{"formula": "tetragonal TiSrO3", "case": "Mg_Ti, charge -1, spin 1/2, about C1 symmetry, nucleus: O with 2 Ti at 1.88 to 2.03 Å and 2 Sr at 2.63 to 2.66 Å, 2.77 Å from the atom with the most spin", "xc": "HSE06", "remark": "this charge is never the stable one; some of the distortion may be the host's own", "isotropic ¹⁷O hyperfine coupling a [MHz]": -1.75, "axial ¹⁷O hyperfine coupling b (A∥ = a + 2b) [MHz]": -3.01, "quadrupole coupling eQVzz/h of ¹⁷O [MHz]": -1.20, "field-gradient asymmetry η": 0.43, "net spin on the atom (in its Voronoi cell) [electrons]": 0.014, "net p spin on the atom (in its PAW sphere) [electrons]": 0.014}
{"formula": "wurtzite GaN", "sg": "P63mc", "case": "interstitial Ir, in its lowest form at each charge", "xc": "DD-r²SCAN", "remark": "not checked against measurements", "lowest principal value of the elastic dipole (positive if it expands the crystal) (charge +1, Fermi level at the valence band top) [eV]": 25.8, "middle principal value of the elastic dipole (positive if it expands the crystal) (charge +1, Fermi level at the valence band top) [eV]": 26.9, "highest principal value of the elastic dipole (positive if it expands the crystal) (charge +1, Fermi level at the valence band top) [eV]": 33.0}
{"formula": "amorphous In-Ga oxide (In:Ga = 1:1)", "case": "O atom (bonded to 3 Ga at 1.89 to 1.94 Å), defect-free, quenched sample 1", "xc": "r²SCAN with semicore states", "remark": "such values missed their lab check; a learned potential made the glass", "quadrupole coupling C_Q of ¹⁷O [MHz]": 6.71}
{"formula": "Ta((CH3)3CN)(N(CH3)2)3 adsorbed on Al-terminated Al3Ta(110) precovered with 15.1 H per nm²", "case": "1.86 nm² cell", "xc": "rev-vdW-DF2", "remark": "this method missed its lab check on clean surfaces; it binds differently on the clean surface", "change in adsorption energy from the clean surface (positive if weaker) [eV]": 1.49}
{"formula": "cubic TiN", "sg": "Fm-3m", "case": "Mo dopant at an Ti lattice site, cation-plane coherent TB on (111),", "xc": "r2SCAN", "Bader charge of Mo (on the site nearest the fault plane) [e]": 1.35, "distance from Mo to its nearest atom (on the site nearest the fault plane) [Å]": 2.162, "Bader charge of Mo (far from the fault) [e]": 1.45, "distance from Mo to its nearest atom (far from the fault) [Å]": 2.167, "relaxation volume (far from the fault) [Å³]": 1.0}
{"formula": "Ni5Al3", "sg": "Cmmm", "case": "Cl on Ni's site, the 4e Ni site, with the a axis shorter than b", "xc": "RPBE", "remark": "not checked against measurements", "formation energy relative to that of Cl's most stable site (extreme Ni-rich limit, where a native defect costs no energy) [eV]": 0.53, "formation energy relative to that of Cl's most stable site (extreme Al-rich limit, where a native defect costs no energy) [eV]": 0.00, "formation energy relative to that of Cl's most stable site (chemical potentials midway between their two extremes) [eV]": 0.10}
{"formula": "cubic Ta", "sg": "Im-3m", "case": "Si solute–vacancy exchange jump into a neighboring Ta site, d = 2.86 Å, Δ(x, y, z) = (0.5, 0.5, 0.5) in fractional coordinates", "xc": "RPBE", "remark": "not checked against measurements", "energy barrier [eV]": 0.40}
{"formula": "MnP-type NiSi", "sg": "Pnma", "case": "Li on Ni's site", "xc": "PBEsol", "remark": "not checked against measurements", "lowest principal value of the elastic dipole (positive if it expands the crystal) [eV]": 2.2, "middle principal value of the elastic dipole (positive if it expands the crystal) [eV]": 3.1, "highest principal value of the elastic dipole (positive if it expands the crystal) [eV]": 3.2}
{"formula": "gas-phase dissociative ionization e⁻ + SiMe2(nBu) → SiMe(nBu) + CH3⁺ + 2 e⁻", "xc": "r²SCAN-D4//ωB97X-D3(BJ)", "remark": "not checked against measurements", "thermochemical threshold energy at 0 K [eV]": 12.96}
{"formula": "Si(100)(2×1) saturated with one OH/H pair per dimer (all OH on one side of the row)", "case": "reaction Mo(CO)6 → Mo(CO)5* + CO, 1.18 nm² periodic slab model", "xc": "optB88-vdW//r²SCAN+rVV10", "remark": "r2SCAN+rVV10 missed its lab check on barriers", "activation barrier (from the adsorbed state) [eV]": 1.29, "transition-state energy (relative to the separated reactants) [eV]": 0.68}
{"formula": "gaseous GeMe2Et", "case": "name: ethyldimethylgermanium", "xc": "B2GP-PLYP-D3(BJ)//ωB97X-D3(BJ)", "remark": "not checked against measurements", "vertical ionization energy [eV]": 7.16, "adiabatic ionization energy [eV]": 6.17, "vertical electron affinity [eV]": 0.51, "adiabatic electron affinity [eV]": 1.20, "anion vertical detachment energy [eV]": 1.71}
{"formula": "pristine Ru(0001)", "case": "tetrakis(ethylmethylamido)hafnium adsorbed on a full inhibitor layer of butylphosphonic acid (bound by BuPO3H2 → PC4H10O3* + ½ H2; 5.7 per nm²), less one molecule per cell,, 1.57 nm² periodic slab model", "xc": "rev-vdW-DF2//r²SCAN+rVV10", "remark": "not checked against measurements; the reference layer relaxed to a lower form", "molecular adsorption energy (negative if bound) [eV]": -0.61}